1. orthorhombic LaCeIr2Ga6 (Amm2): DFT-r2SCAN mean distance from La to its 16 nearest neighbours 3.342 Å
2. orthorhombic LaNpAu4Ge4 (Cmmm): DFT-PBEsol mean distance from La to its 16 nearest neighbours 3.343 Å
3. monoclinic Mg3LaY2Zn6In3 (C2): DFT-r2SCAN mean distance from La to its 16 nearest neighbours 3.449 Å, mean distance from Y to its 16 nearest neighbours 3.426 Å